DFT results

Formula & Space group & Method & Result \\
\hline
HfTiAs & P4/nmm & r²SCAN & real relative permittivity (n² − k²) at 633 nm 0.31; imaginary dielectric function ε_2(633 nm) 20 \\
LiYBe2H8 & P-3m1 & r2SCAN shifted to the HSE06 gap & n(E ⊥ c) at 589 nm 2.00; n (E ∥ c, λ = 589 nm) 1.90 \\
Ca2Mg3Cu & P6_3/mmc & r²SCAN & interband imaginary permittivity ε″ at 3 eV 4.4; interband imaginary permittivity ε″ at 5 eV 2.8 \\
RhIrPt & P3m1 & HSE06 & calculated band gap 0.00 eV \\